DFT results

crystal & space group & case & functional & remark & result \\
\hline
Sn$_4$Au & - & (001) slab, about 10 Å thick & optB86b-vdW & - & N(E) within ~0.2 eV of E$_F$ 0.460 states/eV per atom \\
HfZrAu10Ag4 & Cmmm & - & vdW-DF-cx & - & N(E) within ~0.4 eV of E$_F$ 0.366 states/eV per atom \\
Ni$_5$Pt$_2$ & C2/m & (001) slab, 5.7 Å film & HSE06 & doubtful: the cells may be in different spin or electronic states, so their differences needn't come from the stated change & magnetic moment 0.81 Bohr magnetons per atom \\
RuGdO$_4$ & P2$_1$/c & (001) slab, 3.6 Å film & PBEsol+SOC & not the ground state & highest spin moment of any atom 6.730 Bohr magnetons; largest orbital moment magnitude on any atom 0.021 Bohr magnetons \\
CoCuAs & P4/nmm & neutral cobalt-on-copper antisite defect, 24-atom cell & PBEsol & - & N(E) within ~0.4 eV of E$_F$ 0.664 states/eV per atom; spin polarization near the Fermi level 3.86 %; total spin magnetic moment of the cell 0.627 Bohr magnetons; highest spin moment of any atom 0.153 Bohr magnetons \\
CuCo$_2$Nb$_2$ & P4/mbm & - & PET-OMat-S (machine-learned potential) & - & B$_0$ 186 GPa \\
Cu2HfSe3 & P21/m & - & HSE06 & - & 50th-percentile optical transition energy 4.511 eV \\
Zn$_5$Au$_2$Mg & C2/m & - & BEEF-vdW & - & N(E) within ~0.4 eV of E$_F$ 0.275 states/eV per atom \\
Cu$_2$Pt$_3$ & R$\bar{3}$m & (10$\bar{1}$1) slab, 9.4 Å film & PBEsol & - & workfunction 5.33 eV \\
Hg$_2$OCl & P$\bar{1}$ & mercury-site cadmium (2-fold site), 1 in 16 & HSE06 & doubtful: it includes the strain energy of another functional's geometry & energy of substitution -1.08 eV \\
CdAgCuGeSe$_2$Te$_2$ & P1 & - & PBEsol & - & energy relative to the composition-weighted average of Ag$_2$CdGeSe$_2$Te$_2$ and Cu$_2$CdGeSe$_2$Te$_2$ in their C2 forms -0.837 meV per atom \\
H$_2$InPO$_5$ & P$\bar{1}$ & (001) slab, 13.0 Å film & PBEsol & - & surface energy per unit area 0.31 J/m^2 \\
SrGe2As2 & - & sheet & revTPSS & - & electron affinity (EA) 3.71 eV \\
Rb$_2$TeBr$_6$ & I4/m & (101) slab, 18.6 Å film & PBEsol & - & E$_{vac}$ − E$_{VBM}$ 6.08 eV \\
Cd$_3$MgSTe$_3$ & R3m & - & HSE06 & - & calculated max. energy gap near E$_F$ 1.341 eV; calculated HOMO-LUMO energy gap ΔE$_{HL}$ 1.341 eV \\
Cs2TaCl4I2 & I4/mmm & - & r²SCAN+SOC & doubtful: a missing or small moment may come from starting with too little spin, or none & N(E) within ~0.4 eV of E$_F$ 0.621 states/eV per atom \\
InPd$_3$Nb$_{12}$ & Pmmm & neutral vacancy on the palladium sublattice (site 1 of 2), 32-atom cell, from the pure elements & PBEsol & - & formation energy E$_f$ 3.90 eV \\
GaBiO$_3$ & R$\bar{3}$ & oxygen-site nitrogen, 1 in 24 & r²SCAN+D4 & - & total spin magnetic moment of the cell 1 Bohr magnetons; highest spin moment of any atom 0.712 Bohr magnetons \\
Cs2InBr3Cl2 & Cm & - & PBEsol & - & volume 38.1 Å3/atom \\
Zn$_2$PN$_3$ & Cmc2$_1$ & phosphorus-site tin, 1 in 6 & r2SCAN & - & cell parameter a 9.441 Å; unit cell dimension b 5.489 Å; cell parameter along the c axis 5.032 Å; avg. dopant–NN distance (4 neighbors) 2.010 Å; volume change per atom 4.057 % \\
Ti$_2$Se$_3$ & R$\bar{3}$ & titanium-site tin (site 3 of 3), 6.25% Sn & r2SCAN & - & cell parameter a 6.343 Å; cell parameter along the c axis 17.92 Å; avg. dopant–NN distance (6 neighbors) 2.737 Å; volume change per atom 2.286 % \\
Ru$_2$Y$_3$Ge$_4$ & C2/m & (010) slab, 6.4 Å film & r2SCAN & - & N(E) within ~0.2 eV of E$_F$ 0.650 states/eV per atom \\
CeLi$_3$Sb$_2$ & P$\bar{3}$m1 & (10$\bar{1}$0) slab, 11.8 Å film & PBEsol+SOC & - & workfunction 3.54 eV \\
Ag$_2$GeSeTe$_2$ & Cm & germanium-site boron, 1 in 6 & PBEsol & - & calculated HOMO-LUMO energy gap ΔE$_{HL}$ 0.000 eV \\
CaLi$_2$I$_4$ & C2/m & (110) slab, 13.0 Å film & HISS+SOC & - & calculated lowest direct band-gap energy E$_{dir}$ 5.128 eV \\
SrGa4O7 & C2/c & Ca substituting for Ga (site 2 of 2), 1 in 8 & MS1 & - & calculated max. energy gap near E$_F$ 2.423 eV; calculated HOMO-LUMO energy gap ΔE$_{HL}$ 0.548 eV \\
Fe$_2$Si & P$\bar{3}$m1 & (11$\bar{2}$0) slab, 5.8 Å film & MACE-MPA-0 (machine-learned potential) & - & surface energy per unit area 2.15 J/m^2 \\
bct Sn & I4/mmm & (001) slab, 21.9 Å film & PBEsol & - & N(E) within ~0.2 eV of E$_F$ 0.526 states/eV per atom \\
Sn$_3$CuAu$_2$ & P6$_3$22 & (11$\bar{2}$0) slab, 7.4 Å film & PBEsol & doubtful & N(E) within ~0.2 eV of E$_F$ 0.547 states/eV per atom \\
RuTaSi & Pnma & - & r²SCAN+SOC & - & N(E) within ~0.4 eV of E$_F$ 0.560 states/eV per atom \\
Sn$_2$PdPt$_3$La$_2$ & P3m1 & (11$\bar{2}$0) slab, 6.9 Å film & r2SCAN & - & mean distance to the closest neighbouring atom 2.778 Å; distance between the top and bottom atomic planes of the slab 4.697 Å; closest atom–atom distance 2.651 Å \\
Ga3Al2P4Sb & Imm2 & (010) surface, 7.9 Å film & sX-LDA & - & electron affinity (EA) 4.27 eV \\